- NTa2 in #194, cell parameters taken from Re2N: DFT-PBE average DOS within approximately ±0.2 eV of the Fermi level 0.438 states/eV per atom